ordered ZnS0.5Se0.5(11-20) surface (space group P3m1, No. 156), 7.9 Å film by HSE → electron affinity 3.27 eV
SnPt2SSe5 (space group Cm) by vdW-DF-cx → calculated band gap 0.00 eV
α-cobalt(10-10) surface, 13.0 Å film by GGA-PBE → net magnetic moment 1.66 μB per atom
pyrite-type ZnSe2 (space group Pa-3), (110) surface, 6.7 Å film by DFT-LDA → electron affinity 4.67 eV
TaWS2Se2 (space group P-6m2), Sc substituting for Ta, 1 in 4 by PBE+D3(BJ) → lattice constant a 3.303 Å, lattice constant c 12.45 Å, mean distance from the doped site to its 6 nearest neighbours 2.614 Å, change in volume per atom 1.494 %
alpha-tin monosulfide(0 1 0) surface, 4.0 Å film by r²SCAN → ionization potential 5.23 eV [observed: SnS (Pnma): ionisation energy = 4.71 eV (single crystal, 300 K, XPS)]
ordered AlAs0.5Sb0.5 (space group R3m, No. 160), neutral Al-on-As antisite, 28-atom cell, from the pure elements by r²SCAN (remark: doubtful: it includes the strain energy of another functional's geometry) → formation energy 3.38 eV
Bi3SbTe6, neutral Bi vacancy (site 1 of 3) in a sheet, 20-atom cell by r²SCAN → work function 4.70 eV
ordered Ta0.5Nb0.5P (space group Imm2, No. 44) by GGA-PBE → volume 15.9 Å³ per atom
D019 NbCo3(0001) surface, 6.2 Å film by GGA-PBE → density of states within about 0.2 eV of the Fermi level 1.892 states/eV per atom
InGaSe2 (space group R3m), sheet, 2 layers by PET-MAD-S 1.6+D3(BJ) (machine-learned potential) → cleavage energy 0.31 J/m²
NiAs-type nickel antimonide(11-20) surface, 5.9 Å film by GGA-PBEsol → mean distance to the nearest neighbour 2.514 Å, distance between the film's outermost nuclei 3.980 Å, shortest distance between two atoms 2.477 Å